Calculated properties

Task: estimate the the study of a defect (r2SCAN, against HSE06's band edges) result for a tin substitutional on gallium (SnGa) in beta-gallium oxide in C2/m.
Answer: E_f(defect) at EF = (EV + EC)/2 for the most favorable chemical potentials -0.74 eV